compound & system & theory & remark & result \\
\hline
arsenic-substituted Al₀.₆₇Sc₀.₃₃N in the layered hexagonal structure held planar, with 4.17% of anion sites occupied by As & stress-free, one quasi-random Al32Sc16N46As2 cell & r²SCAN+rVV10 & not checked against measurements & energy relative to the wurtzite phase 148.3 meV per formula unit \\
atomic H on Cp-precovered Ru(101̄5) (1.8 Cp/nm²) & 1.69 nm² cell & rev-vdW-DF2 & - & smallest bond length between H of the adsorbate and Ru of the surface 1.88 angstrom \\
non-crystalline In–Ga–Zn oxide with [In]:[Ga]:[Zn] = 1:4:1 & O atom (bonded to 1 In and 2 Ga; 2.89 Å from the defect) at interstitial H (charge +1; as a hydroxyl; nearest metals Ga at 2.3 Å, Zn at 2.4 Å, Zn at 2.4 Å, Ga at 2.7 Å and Ga at 3.0 Å) & DFT-r2SCAN & such values missed their lab check; a learned potential made the glass; the sign means little, as η is near 1 & C_Q(¹⁷O) -4.49 MHz; electric-field-gradient (EFG) asymmetry η 0.99 \\
the reaction RhCl(CO)2* + O* → RhCl(CO)* + CO2* on Rh(111) precovered with 9.9 O per nm² & 1.01 nm² cell & optB88-vdW//rev-vdW-DF2 & the same calculation in rev-vdW-DF2 missed its lab check on clean surfaces' barriers; the layer rearranges into a higher form than its reference, and a lower one may exist; the search may have missed a lower arrangement of the layer; the barrier may be too low, as DFT didn't follow the whole path; DFT didn't follow the whole path & activation barrier from reactants adsorbed at infinite separation 1.32 eV \\